| compound | symmetry | system | method | remark | Fermi contact hyperfine coupling a_iso of ¹⁷O [MHz] | anisotropic ¹⁷O hyperfine coupling constant b (A∥ = a + 2b) [MHz] |
|---|---|---|---|---|---|---|
| α-quartz silica | P3₂21, #154 | Mg_Si–N_O, charge +2, spin 1/2, about C1 symmetry, nucleus: O with 1 N at 1.31 Å and 1 Si at 1.69 Å, 1.31 Å from the atom with the most spin | r²SCAN on HSE06 geometries | in a test radical the isotropic part was over 25% off the all-electron value | -59.9 | -23.7 |